1. the 180° domain wall on (100) in polar orthorhombic (Pca21) ZrO2, with the tetragonal pattern kept and the polar layers shifted by half a cell, at -1% biaxial strain across the polar axis: DFT (PBEsol) (remark: not checked against measurements) DW energy 377.6 mJ/m², rigid-wall hopping barrier for one step, O staying in its cation tetrahedron 3.7 mJ/m², ΔP across the domain wall with O confined to its cation tetrahedron 115.4 μC cm⁻²
2. (010) 180° DW in polar Pca21-phase HfO<sub>2</sub>, with the tetragonal pattern reversed and the polar layers shifted by half a cell, at +1% biaxial strain across the polar axis: r2SCAN+rVV10 (remark: not checked against measurements) DW energy 429.8 mJ/m², rigid-wall hopping barrier for one step, O staying in its cation tetrahedron 249.8 mJ/m², electric field at which the rigid-wall migration barrier vanishes at 0 K, with oxygen staying inside its cation tetrahedron 14 MV/cm, ΔP across the domain wall with O confined to its cation tetrahedron 101.3 μC cm⁻², excess length normal to the domain wall 5 pm